Calculated properties

rev-vdW-DF2 gives the reaction Ru(acac)3* + O* → Ru(acac)2* + CH3C(O)2CHC(CH3)O* on Ru(0001) precovered with 5.0 O per nm² (1.59 nm² cell, acac: acetylacetonate) (remark: the barrier may be far too high, as the path may not begin at the reactant's lowest pose; the barrier may be too low, as DFT didn't follow the whole path; DFT didn't follow the whole path) a transition-state Ru–O bond length for the bond being broken of 2.06 Å, a length of the forming C-O bond in the transition state of 1.76 Å, an abs(ν_imag) at the TS, rigid slab of 321 cm^-1, a q_ads(TS), net Bader charge of -1.69 e and a zero-point vibrational energy correction to the forward reaction barrier of 0.02 eV.